Simulation summary

* alpha-Al2O3, calcium-carbon pair (CaAl–CAl), charge 0, atom: C with 3 O at 1.25 to 1.33 Å and 1 Ca at 2.99 Å, part of the defect: PBEsol ΔSCF on r2SCAN geometries (remark: such values missed their lab check; less sure, as charge may have moved towards the hole) C 1s BE shift referenced to the carbon-on-aluminum defect with charge +1 -0.50 eV
* hydroxylated anatase TiO2(001), with 4.7 terminal OH per nm², C atom (in C7H20NSi, which has no bond to the surface; bonded to 2 H, N and C; one of 2 alike) of reacted SiMe3(NEt2) (turned into C7H20NSi (with H from the slab, with no bond to the surface)), coverage 0.78 per nm²: HSE06 ΔSCF on r2SCAN+rVV10 geometries (remark: not checked against measurements; the real surface's full reconstruction is left out; other products may be lower) core-level C 1s binding-energy shift (relative to C bonded to 2 H, N and C in gaseous SiMe3(NEt2)) 1.15 eV
* bare Ta(110), C atom (bonded to 3 H and N; one of 6 alike) of intact adsorbed HfCp(NMe2)3, coverage 0.81 per nm²: r2SCAN ΔSCF on r2SCAN+rVV10 geometries (remark: not checked against measurements; partly dissociated, with a bond stretched by over 18%) chemical shift ΔEb of the C 1s core level, vacuum-referenced by adding the adsorbate-free surface's work function, relative to C bound to 3 H and N in an isolated HfCp(NMe2)3 molecule -0.13 eV, initial-state part of the C 1s shift (relative to C bonded to 3 H and N in gaseous HfCp(NMe2)3, after adding the adsorbate-free surface's work function) 2.01 eV, final-state (screening) part of the C 1s shift (relative to C bonded to 3 H and N in gaseous HfCp(NMe2)3, after adding the adsorbate-free surface's work function) -2.14 eV
* clean (100) surface of TiN, C atom (bonded to 2 H, N and C; C-N 1.48 Å, C-C 1.52 Å; one of 3 alike) of intact adsorbed Hf(NEtMe)4, surface coverage 0.56 nm⁻²: PBEsol ΔSCF on r2SCAN+rVV10 geometries (remark: not checked against measurements; the hole is probably overscreened in this small cell) core-level C 1s binding-energy shift (relative to C bonded to 2 H, N and C in gaseous Hf(NEtMe)4, after adding the adsorbate-free surface's work function) -1.35 eV
* α-cristobalite SiO2 (101) with silanol number αOH = 4.9 nm⁻² (single silanols), C atom (in C4H11NSi; bonded to 3 H and N) of the adsorbed product of the step O-SiMe2(NMe2)* + H → O-SiMe2(NMeCH2)* + H2 (earlier: SiMe2(NMe2)2 binds at O-H and loses NMe2 as HNMe2), surface coverage 0.61 nm⁻²: PBEsol ΔSCF on r2SCAN+rVV10 geometries (remark: not checked against measurements; the product may have lower forms) C 1s binding energy shift relative to C bonded to 3 H and one N in gas-phase SiMe2(NMe2)2 0.20 eV
* bare (111)-oriented copper surface, C atom (bonded to 3 C) of intact adsorbed (1,3-cyclohexadiene)(methylcyclopentadienyl)iridium, surface coverage 0.67 nm⁻²: PBEsol ΔSCF on r2SCAN+rVV10 geometries (remark: not checked against measurements; partly dissociated, with a bond stretched by over 18%) core-level C 1s binding-energy shift (relative to C bonded to 3 C and Ir in gaseous Ir(MeCp)(chd), after adding the adsorbate-free surface's work function) -1.45 eV
* clean wurtzite ZnO(10-10), C atom (in C2H5Zn; bonded to 3 H and C) of the adsorbed product of the step ZnEt2 → ZnEt* + Et*, surface coverage 0.75 nm⁻²: r2SCAN ΔSCF on r2SCAN+rVV10 geometries (remark: not checked against measurements; the product may have lower forms) ΔBE(C 1s) relative to the C bonded to 3 H and C in gaseous diethylzinc -0.32 eV, initial-state part of the C 1s shift (relative to C bonded to 3 H and C in gaseous ZnEt2) 1.08 eV, relaxation (final-state) contribution to the C 1s core-level shift relative to C bonded to 3 H and C in gaseous Zn(C2H5)2 -1.40 eV
* In2O3(111) (bixbyite, hydroxylated, bridging OH: 3.4 nm⁻²), C atom (in C9H17N2Zr; bonded to 3 H and N; 1.8 Å above the adsorbate-free surface's top heavy atom; one of 3 alike) of the adsorbed product of the step O-H* + ZrCp(NMe2)3 → O-Zr(C5H5)(NMe2)2* + HNMe2, surface coverage 0.56 nm⁻²: HSE06 ΔSCF on r2SCAN+rVV10 geometries (remark: not checked against measurements; the product may have lower forms) carbon 1s binding energy minus that of carbon bonded to 3 hydrogen atoms and one nitrogen atom in gaseous ZrCp(NMe2)3 -0.91 eV
* bare AlN(10-10), C atom (bonded to H and 2 C, and to Al of the surface; C-C 1.41 to 1.48 Å, C-surface Al 2.31 Å) of adsorbed Pt(MeCp)Me3 (with a ligand detached from its metal), coverage 1.08 per nm²: PBEsol ΔSCF on r2SCAN+rVV10 geometries (remark: not checked against measurements; partly dissociated, with a bond stretched by over 18%) core-level C 1s binding-energy shift (relative to C bonded to H, 2 C and Pt in gaseous Pt(MeCp)Me3, 1.42, 1.43 and 2.33 Å from its heavy neighbours) -0.78 eV
* bare Si(100), with buckled dimers (p(2×2)), C atom (in C2H6N; bonded to 3 H and N; one of 2 alike) of the adsorbed product of the step Ti(NMe2)4 → Ti(NMe2)3* + NMe2*, coverage 0.85 per nm²: r2SCAN ΔSCF on r2SCAN+rVV10 geometries (remark: not checked against measurements; the product may have lower forms) C 1s BE shift, ref. C bonded to 3 H and N in gaseous Ti(NMe2)4, averaged over 8 such atoms -0.27 eV, initial-state part of the C 1s shift (relative to C bonded to 3 H and N in gaseous Ti(NMe2)4, a mean over 8 such atoms) 1.30 eV, final-state (screening) part of the C 1s shift (relative to C bonded to 3 H and N in gaseous Ti(NMe2)4, a mean over 8 such atoms) -1.57 eV
* bare (0001)-oriented ruthenium surface, C atom (in C7H9; bonded to H and 2 C, and to Ru of the surface; one of 4 alike) of the adsorbed product of the step Ru(EtCp)2 → Ru(EtCp)* + EtCp*, surface coverage 0.99 nm⁻²: r2SCAN ΔSCF on r2SCAN+rVV10 geometries (remark: not checked against measurements; the product may have lower forms) core-level C 1s binding-energy shift (relative to C bonded to H, 2 C and Ru in gaseous Ru(EtCp)2, the lower in binding energy of 2 such, after adding the adsorbate-free surface's work function) -0.70 eV, initial-state part of the C 1s shift (relative to C bonded to H, 2 C and Ru in gaseous Ru(EtCp)2, the lower in binding energy of 2 such, after adding the adsorbate-free surface's work function) 1.59 eV, final-state (screening) part of the C 1s shift (relative to C bonded to H, 2 C and Ru in gaseous Ru(EtCp)2, the lower in binding energy of 2 such, after adding the adsorbate-free surface's work function) -2.29 eV
* bare Ge(100), with buckled dimers (p(2×2)), C atom (in C6H18HfN3; bonded to 3 H and N; C-N 1.46 Å; one of 4 alike) of the adsorbed product of the step Hf(NMe2)3* → Hf(NMe2)2* + NMe2* (earlier: Hf(NMe2)4 dissociates at its bond to NMe2), coverage 0.78 per nm²: HSE06 ΔSCF on r2SCAN+rVV10 geometries (remark: not checked against measurements; the product may have lower forms) C 1s core-level shift (CLS) vs. C bonded to 3 H and N in gas-phase TDMAH, averaged over 8 such atoms 0.37 eV
* amorphous Ta2O5 with 4.7 OH groups/nm², C atom (in C4H12HfN2; bonded to 3 H and N; one of 4 alike) of the adsorbed product of the step O-H* + O-Hf(NMe2)3* → (O)2Hf(NMe2)2* + HNMe2 (earlier: Hf(NMe2)4 binds at O-H and loses NMe2 as HNMe2), surface coverage 0.79 nm⁻²: HSE06 ΔSCF on r2SCAN+rVV10 geometries (remark: not checked against measurements; one small patch, and a learned potential made the glass; the surface is metastable, as it has a lower form; the product may have lower forms) C 1s core-level shift (CLS) vs. C bonded to 3 H and N in gas-phase TDMAH, averaged over 8 such atoms -0.35 eV
* bare (111)-oriented rhodium surface, C atom (bonded to 3 H and Al, and to Rh of the surface) of intact adsorbed AlMe2(OiPr), surface coverage 1.01 nm⁻²: RPBE ΔSCF on r2SCAN+rVV10 geometries (remark: not checked against measurements; partly dissociated, with a bond stretched by over 18%; at best metastable, as a reacted form is lower) core-level C 1s binding-energy shift (relative to C bonded to 3 H and Al in gaseous AlMe2(OiPr), 1.95 Å from its heavy neighbour, after adding the adsorbate-free surface's work function) -0.97 eV
* bare β-Si3N4 (0001) surface, C atom (bonded to H and 2 C, and to N of the surface) of intact adsorbed RuCp2, surface coverage 0.67 nm⁻²: r2SCAN ΔSCF on r2SCAN+rVV10 geometries (remark: not checked against measurements; the surface is metastable, as it has a lower form; partly dissociated, with a bond stretched by over 18%) core-level C 1s binding-energy shift (relative to C bonded to H, 2 C and Ru in gaseous RuCp2) 1.26 eV
* 4H-SiC (P63mc), C on Si's site next to Ge on Si's site, 4H polytype, charge 0, on the Si site with 4 C at 1.89 to 1.90 Å and the Si site with 4 C at 1.88 to 1.89 Å, atom: C with 4 C at 1.65 to 1.68 Å, part of the defect: r2SCAN ΔSCF (remark: such values missed their lab check) ΔEB(C 1s) relative to the perfect-crystal C site average 3.41 eV, C 1s initial-state CLS vs. site-averaged C in the defect-free host 3.59 eV, ΔEB(C 1s) due to final-state effects (vs. site-averaged C in the pristine host) -0.18 eV